Computed values

Bismuth at the silicon position in β-Si3N4 (total magnetic moment 1 μB for q = 0 and 0 μB for q = -1, metastable configuration at q = -1) was studied in DD-r²SCAN (remark: one charge is never the lowest (negative U); such values missed their lab check), where its relaxation energy (charge 0, from the geometry of charge -1) equals 0.95 eV, its Huang Rhys factor (charge 0, from the geometry of charge -1) equals 40, its effective phonon energy (charge 0, along the 0/-1 configuration coordinate) equals 19 meV, its relaxation energy (charge -1, from the geometry of charge 0) equals 0.90 eV, its Huang Rhys factor (charge -1, from the geometry of charge 0) equals 32 and its effective phonon energy (charge -1, along the 0/-1 configuration coordinate) equals 23 meV.
A surface W atom (bonded to 10 W, and to N of the adsorbate; 0.1 Å above the adsorbate-free surface's top heavy atom) beside intact adsorbed pyrrole on bare W(110) (coverage 0.88 per nm²) was studied in r²SCAN ΔSCF on r²SCAN+rVV10 geometries (remark: its lab check passed, but had no case like this), where its core-level W 4f7/2 binding energy (from the Fermi level, calibrated to one measured line) equals 31.44 eV, its core-level W 4f7/2 binding-energy shift (relative to the substrate's own line) equals 0.05 eV, its initial-state part of the W 4f7/2 shift (relative to the substrate's own line) equals 0.23 eV and its final-state (screening) part of the W 4f7/2 shift (relative to the substrate's own line) equals -0.18 eV.
Interstitial H next to interstitial O in HfO2 in Pca21 (charge 0, spin 1/2, about C1 symmetry, nucleus: O with 2 O at 2.05 to 2.29 Å and 3 Hf at 2.08 to 2.22 Å, part of the defect and with the most spin) was studied in PBEsol on HSE06 geometries (remark: this charge is never the stable one; the electron may be partly the host's own), where its isotropic ¹⁷O hyperfine coupling a equals -35.4 MHz, its axial ¹⁷O hyperfine coupling b (A∥ = a + 2b) equals -77.8 MHz, its quadrupole coupling eQVzz/h of ¹⁷O equals -6.80 MHz and its net spin on the atom (in its Voronoi cell) equals 0.489 electrons.
Within rev-vdW-DF2, the RuOF4 + H → RuOF3 + HF reaction with all species adsorbed on Ru(0001) (remark: this method puts whole depositions too far uphill) is found to have a reaction energy (each species adsorbed separately) of 0.38 eV.
Germanium at the zirconium position complexed with an oxygen vacancy defect in monoclinic ZrO2 (charge +2, on the O site with 3 Zr at 2.05 to 2.16 Å, atom: Zr with 6 O at 2.03 to 2.24 Å, 2.2 Å from the defect) was studied in r2SCAN, where its Bader charge of Zr (ground state) equals 2.63 e and its change in the Bader charge of Zr (from the perfect crystal) equals -0.04 e.
Al,Ti-codoped polar orthorhombic (Pca2_1) ZrO2 with Al on 12.5% and Ti on 6.25% of the cation sites and compensating vacancies on 3.12% of the O sites (0 GPa, Zr26Al4Ti2O62 quasirandom supercell, single configuration) was studied in r²SCAN+rVV10 (remark: not checked against measurements; uncertain, as one strain is very soft), where its Hill bulk modulus equals 167 GPa and its Hill shear modulus equals 77 GPa.
Within rev-vdW-DF2, the elementary step Ni(cyclo[CCHCHCHCH])(NO)* → Ni(NO)* + cyclo[CCHCHCHCH]* over NiSi2(111) with Si termination (remark: this method puts whole depositions too far uphill) is found to have a reaction energy (each species adsorbed separately) of 0.36 eV.
Within PBEsol, rhenium at a substitutional site in fcc Ag is found to have a local moment on the solute of 0.0 μB and a change in the total moment from the defect of 0.0 μB.
scission of Al(C2H5)Br2* into Al(C2H5)Br* and Br* on γ-TiAl(110) terminated by Al was studied in optB88-vdW//rev-vdW-DF2 (remark: this method puts whole depositions too far uphill), where its reaction energy (each species adsorbed separately) equals 0.10 eV.
the gas-phase reaction NiCl2(AsH3) → NiCl2 + AsH3 was studied in CCSD(T)//PBE0-D3(BJ) (remark: the program warned about an electronic state), where its bond dissociation enthalpy at 298 K equals 74.7 kJ/mol.
Within scalar-relativistic Hartree-Fock, a pair of neutral Co and Se atoms in vacuum (lowest state found, E(AB) − E(A) − E(B)) (remark: not checked against measurements) is found to have an interaction energy (2 Å apart) of 0.213 eV.
Within r2SCAN, an extra W atom in amorphous Ta4N (relaxed from the largest voids, mean over sites) (remark: this method missed its lab check; a learned potential made the glass; single hops understate the barrier to diffusion) is found to have a barrier of the easiest single hop of 2.30 eV and a solution energy at the easiest hop's saddle (against bulk W) of 3.05 eV.
wurtzite-type ZnO ((0001) thin film under -1% biaxial strain) was studied in LDA (remark: the same calculation in r2SCAN+rVV10 missed its lab check), where its optical permittivity perpendicular to c equals 5.04 and its optical permittivity along c equals 5.16.
Within ωB97M-V//ωB97X-D3(BJ), H⁺ formation from HCl⁺ by Cl loss in the gas phase (remark: not checked against measurements) is found to have a dissociation energy at 0 K of 5.21 eV.
Within HSE06, the peroxide state of self-trapped holes (charge +2) in amorphous In-Ga oxide with cation ratio In:Ga = 1:2 (on atoms within a few Å of an O site of the highest valence state, which started with Ga bonds of 1.84, 1.87 and 1.89 Å, for EC − EF = 0, perfect film taken as zero) (remark: a learned potential made the glass; not checked against measurements, and a related check on crystals missed; one site in one model) is found to have a formation energy (charge +2) of 3.98 eV.
Al(N(CH3)2)Cl2 adsorbed on Al-terminated Al3Ti(110) was studied in rev-vdW-DF2 (remark: this method missed its lab check), where its adsorption energy (negative if bound) equals -2.48 eV and its formation energy (against Al(s), CH4(g), NH3(g), HCl(g) and H2(g)) equals -3.02 eV.
the aqueous cleavage of the Si-N bond of Si(NH2)3-N(CH3)SiH3 (a cluster model of SiCN) by OH⁻ (3 further explicit waters, etchant at 1 mol/L, associative path) was studied in r²SCAN-D4/SMD//B3LYP-D4 (remark: this method missed its lab check), where its Gibbs energy of the reactant complex relative to the separated reactants (25 °C) equals 24.0 kJ/mol, its Gibbs energy of the first transition state relative to the separated reactants (Si-O forms, 25 °C) equals 61.3 kJ/mol, its Gibbs energy of the first intermediate relative to the separated reactants (adduct, 25 °C) equals 37.2 kJ/mol, its Gibbs energy of the second transition state relative to the separated reactants (H transfer, 25 °C) equals 35.5 kJ/mol, its Gibbs energy of the second intermediate relative to the separated reactants (adduct, 25 °C) equals 4.2 kJ/mol and its Gibbs energy of the third intermediate relative to the separated reactants (adduct, 25 °C) equals 48.7 kJ/mol.
Within ωB97M-V//ωB97X-D3(BJ), the gas-phase dissociative ionization e⁻ + HfOF → HfO⁺ + F + 2 e⁻ (remark: not checked against measurements) is found to have a thermochemical threshold energy at 0 K of 13.69 eV.
The 24 Zn atoms in underdense amorphous InGaZnO4 of density 5.53 g/cm³ (defect-free, melt-quenched sample 2) was studied in r2SCAN (remark: not checked against measurements; a learned potential made the glass), where its mean initial-state Zn 1s binding-energy shift (of the 15 bonded to 4 O, relative to the mean of all) equals 0.02 eV and its mean initial-state Zn 1s binding-energy shift (of the 7 bonded to 5 O, relative to the mean of all) equals -0.29 eV.
Within r²SCAN + T-matrix and Boltzmann transport, tungsten at the silicon position in beta-SiC (+2 charge state, 1 × 10²⁰ defects per cm³, excluding phonon scattering by free carriers) (remark: this method missed its lab check on dopants that give free carriers; the defect's scattering is probably a little low) is found to have a mean phonon-defect scattering rate (2 THz) of 3.4 ns⁻¹, a mean phonon-defect scattering rate (3 THz) of 43 ns⁻¹, a mean phonon-defect scattering rate (4 THz) of 680 ns⁻¹, a mean phonon-defect scattering rate (6 THz) of 150 ns⁻¹, a mean phonon-defect scattering rate (8 THz) of 96 ns⁻¹ and a mean phonon-defect scattering rate (12 THz) of 96 ns⁻¹.
Within RPBE//rev-vdW-DF2, the reaction CH3C(CH)N* → CH3CN* + CH* on Ni(111) (remark: not checked against measurements) is found to have a reaction energy (each species adsorbed separately) of -0.09 eV.
Within BEEF-vdW on rev-vdW-DF2 geometries, an ordered monolayer of the phosphonic acid C8H19O3P (R-PO(OH)2 → RPO3H* + ½ H2, R = octyl) on (111) face of bare gold (4.58 molecules/nm², 1 per cell) (remark: this kind of calculation missed its lab check; such changes were mostly too negative; without the herringbone reconstruction) is found to have a change in work function on coating of -0.92 eV.
the reaction Ir(Me-amd)(CO)2* → Ir(CO)2* + Me-amd* on Si-terminated IrSi(011) (axes b < a < c) (Me-amd: N,N'-dimethylacetamidinate) was studied in optB88-vdW//rev-vdW-DF2 (remark: this method puts whole depositions too far uphill), where its reaction energy (each species adsorbed separately) equals -0.94 eV.
A C atom (bonded to 2 H and 2 C; C-C 1.52 to 1.53 Å) of gaseous butylphosphonic acid (BuPO3H2) (isolated molecule) was studied in r²SCAN+rVV10, where its bond length C-H equals 1.09 Å.